Calculated properties

BH₃ adsorbed on Cl-terminated Si(100)-(2×1) with one Cl per dimer atom (coverage 0.85 per nm², reacted: its B on 2 Si, inserted into a surface bond, and in the surface 1 Si-Si bond opened) was studied in r2SCAN+rVV10 (remark: not checked against measurements; counts from the monomer, though the vapour can be largely dimers; other products may be lower), where its adsorption energy of the reacted state relative to the gas-phase molecule (negative if exothermic) equals -0.53 eV.
Within RPBE//rev-vdW-DF2, Ru(cyclo[C(C(CH3)2)CHCHC(CH3)CHCH])(chd) adsorbed on Ru(0001) (chd: 1,3-cyclohexadiene) (remark: the same calculation in rev-vdW-DF2 missed its lab check; a bond is so stretched that an adsorbate may be little more than its pieces; some starts fell apart, so it may be short-lived) is found to have a formation energy relative to Ru(s), CH₄(g) and H₂(g) of 18.51 eV.